DFT results

crystal, space group, case, functional, remark, result
Ba2LaTaO6, R-3, -, MACE-MPA-0 (machine-learned potential), -, volume 16.6 Å³ per atom
PtZrSnSe6, P312, -, r²SCAN+rVV10, -, volume 25.5 Å³ per atom
TiCo2NiSi4, Pm, -, SevenNet-0 (machine-learned potential), -, shear modulus (Hill average) 39.85 GPa; Young's modulus (Hill average) 110.2 GPa; Poisson's ratio (Hill average) 0.383; longitudinal speed of sound in a polycrystal 6.209 km/s; transverse speed of sound in a polycrystal 2.709 km/s; elastic Debye temperature 388.6 K
Mg2CdZnSe4, I-42m, -, rev-vdW-DF2, -, volume 26.2 Å³ per atom
CsNa2As, R-3m, -, MACE-MPA-0 (machine-learned potential), -, bulk modulus 11 GPa
CaHg3STe3, Amm2, -, r2SCAN meta-GGA, -, density 6.226 g/cm³; mean distance to the nearest neighbour 2.772 Å; lattice constant a 4.621 Å; lattice constant b 9.288 Å; lattice constant c 13.13 Å; mean distance from the Ca site to its 4 nearest neighbours 2.966 Å
Cu8In2SnPbSb4, Cmmm, -, r2SCAN meta-GGA, -, formation energy 0.23 eV per atom
Cd5Zn2Se2Te5, R3m, +0.8% uniaxial strain along [0001], SevenNet-0 (machine-learned potential), -, "energy relative to the unstrained cell 0.288 meV/atom; uniaxial stress, positive in tension 0.356 GPa"
Cr4MgGa, P4/nmm, -, r2SCAN meta-GGA, "not the ground state; doubtful: the cells may be in different spin or electronic states, so their differences needn't come from the stated change", elastic constant C33 138.9 GPa; elastic constant C44 96.26 GPa
IrAl8, I4/mmm, -0.75% biaxial strain in the (110) plane, r2SCAN meta-GGA, -, strain normal to the (110) plane 0.576 %
V3Si5Ge, C2, -, r2SCAN meta-GGA, -, density of states within about 0.2 eV of the Fermi level 0.545 states/eV per atom; shear modulus (Hill average) 154.6 GPa; Young's modulus (Hill average) 361.0 GPa; Poisson's ratio (Hill average) 0.167; longitudinal speed of sound in a polycrystal 8.567 km/s; transverse speed of sound in a polycrystal 5.416 km/s
Ge4S3Te, C2/m, -, PET-OMat-S (machine-learned potential), -, lowest optical phonon at the zone centre (negative if imaginary) -132.9 cm⁻¹